DFT results

| compound | symmetry | theory | mean atomic volume [Å³ per atom] |
|---|---|---|---|
| NaLiLa6Co4Zn2B4 | P4mm | r²SCAN+rVV10 | 20.4 |
| orthorhombic Sc35BaAs25S10 | No. 25 | r2SCAN meta-GGA | 20.2 |